Simulation summary

Crystal; Symmetry; Theory; Result
α-V2O5; -; r2SCAN+rVV10; "hole mass in the heaviest direction 13.34 mₑ; holes' distance to the next band at their edge 0.01 eV; electrons' least distance to the next band, among the states near their edge 0.00 eV; holes' least distance to the next band, among the states near their edge 0.00 eV"
SnICl; Imma; r2SCAN+rVV10; formation energy -0.80 eV/atom